| formula | space group | system | method | remark | E_vac − E_CBM [eV] | lab value |
|---|---|---|---|---|---|---|
| matlockite-type BaFI | P4/nmm | (100) surface, 6.9 Å film | PBE | - | 0.9 | - |
| w-BN(11-20) | P6_3mc, #186 | 12.7 Å film | PBEsol | - | 2.8 | BN (cubic, F-43m): electron affinity -0.3 eV |
| cubic BiNaF6(001) | Fm-3m, #225 | 8.6 Å film | PBEsol | - | 7.0 | - |
| In5As3Sb2 | I-4m2 | (100) surface, 6.7 Å film | r2SCAN | - | 4.4 | - |
| monoclinic Bi3SbTe6 | Pm, #6 | 2D form, 1 layer | HSE06@PBE | - | 4.1 | - |
| tetragonal ScLiO2(001) | P4_12_12, #92 | 4.9 Å film | rSCAN | - | 1.5 | - |
| trigonal CdGeN2(11-20) | P3m1, #156 | 8.2 Å film | PBEsol | - | 4.9 | - |
| beta-GaN(110) | - | 11.3 Å film | r2SCAN | - | 4.0 | GaN (P63mc): electron affinity 4.1 eV (n-type) |
| lonsdaleite (C) | - | (10-10) facet, 4.3 Å film, hydrogen-capped | PBEsol | - | 1.0 | - |
| chalcopyrite CuGaSe2 | I-42d | (110) surface, 5.9 Å film | LDA | - | 4.7 | CuGaSe2 (I-42d): electron affinity 4 eV |
| orthorhombic AlGa2Sb3(110) | C222_1, #20 | 17.4 Å film | PBEsol | - | 4.1 | - |
| orthorhombic CdPbTe2(100) | Pmn2_1, #31 | 9.1 Å film | LDA | - | 4.5 | - |
| clinosafflorite (CoAs2) | - | (010) facet, 11.6 Å film | PBE | - | 4.8 | - |
| wurtzite InN | P63mc | (10-10) surface, 9.2 Å film | r2SCAN | - | 4.7 | InN (P63mc): electron affinity 5.8 eV (approximate) |
| InAlN2 | Pmn21 | (100) surface, 9.9 Å film | LDA | - | 4.5 | - |
| orthorhombic TaLaO4(010) | - | 15.0 Å film | PBE | - | 2.8 | - |
| rhombohedral InScO3(0001) | R-3, #148 | 4.7 Å film | HSE06 | - | 2.5 | - |
| TlI | - | (110)-oriented slab, about 15 Å thick, with In for the outermost Tl | LDA | - | 4.2 | - |
| monoclinic CdMgCl2Br2 | Cm, #8 | 2D form, 3 layers | PBE+D3(BJ) | doubtful | 3.8 | - |
| rhombohedral SnSiGe2(11-20) | R3m, #160 | 4.2 Å film, hydrogen-capped | PBE | - | 3.2 | - |
| Al2TeSe | - | sheet | PBE | doubtful | 3.6 | - |
| CaH2O2 | - | point defect V_O (q = 0) in a sheet, 35-atom cell | r2SCAN | doubtful | 1.0 | - |
| Os2P2NCl | Pc | (010) surface, 5.6 Å film | HSE06@PBE | - | 4.6 | - |
| BiCsF6 | - | (11-20)-oriented slab, about 8 Å thick | HSE06@PBE | - | 6.0 | - |
| BiSbSTe2 | R3m | sheet, 1 layer | LDA | doubtful | 4.3 | - |
| tetragonal SnZnSb2(110) | I-42d, #122 | 6.6 Å film | HSEsol | - | 4.8 | - |
| Zr4S6TeSe | - | sheet | HSE06 | - | 5.0 | - |
| B1 NaH(001) | - | 12.0 Å film | PBEsol | - | 0.9 | - |
| orthorhombic SnGe(100) | Pmma, #51 | 8.6 Å film, hydrogen-capped | PBEsol | - | 3.8 | - |
| TiZrSeO5 | - | 2D form | HSEsol | doubtful | 5.5 | - |
| GeHfO4 | P21/m | (010) surface, 5.8 Å film | HSE06@PBE | - | 2.8 | - |
| mohite (SnCu2S3) | - | (010) facet, 11.3 Å film | r2SCAN | - | 4.7 | - |